AlBNP [P3m1], uniaxial strain ε = -0.5% along [11-20] by DFT-LDA → hole mass (harmonic mean over directions) 0.405 m_e, energy relative to the unstrained cell 0.311 meV/atom, uniaxial stress, positive in tension -1.791 GPa